Crystal & Symmetry & System & Method & Remark & log10 of the vacancy concentration per host atom required to trap 50% of the F at 100 °C & log10 of the vacancy concentration per host atom required to trap 50% of the F at 400 °C & log10 of the vacancy concentration per host atom required to trap 50% of the F at 800 °C \\
\hline
NbC & Fm$\bar{3}$m, No. 225 & V_C–F complex & PBEsol on rescaled r²SCAN geometries & not checked against measurements & -51.7 & -28.3 & -17.4 \\